LiCuRuBr6 in R3 was studied in HSE06 (remark: doubtful: it includes the strain energy of another functional's geometry), where its formation energy referenced to the R-3 phases of Li2RuBr6 and Cu2RuBr6 equals -6.985 meV per atom.